1. V5Cr5Ge6 [Cm]: DFT-r2SCAN ρλ product along the least favorable axis 46.7 ×10⁻¹⁶ Ω m², transport spin polarization P_t 12 %
2. Hf2S [P63/mmc]: DFT-r2SCAN ρλ product along the least favorable axis 26.4 ×10⁻¹⁶ Ω m²
3. Ca2NiIrN2 [P42/mnm]: DFT-r2SCAN ρλ product along the least favorable axis 97.4 ×10⁻¹⁶ Ω m²
4. orthorhombic Hf3NiIr2ZnGa2 [Amm2, No. 38]: DFT-r2SCAN ρλ product along the least favorable axis 40.1 ×10⁻¹⁶ Ω m²
5. orthorhombic BaPtAuAl5 [Imm2, No. 44]: DFT-r2SCAN ρλ product along the least favorable axis 23.1 ×10⁻¹⁶ Ω m²
6. tetragonal CoNi9Pt2 [P4/mmm, No. 123]: DFT-r2SCAN ρλ product along the least favorable axis 7.08 ×10⁻¹⁶ Ω m², transport spin polarization P_t 40 %
7. hexagonal Nd2Mn3Cu9P7 [P-6, No. 174]: DFT-r2SCAN ρλ product along the least favorable axis 173 ×10⁻¹⁶ Ω m², transport spin polarization P_t -5 %
8. HfFe4Ni15 [P4/mmm]: DFT-r2SCAN ρλ product along the least favorable axis 32.9 ×10⁻¹⁶ Ω m², transport spin polarization P_t 58 %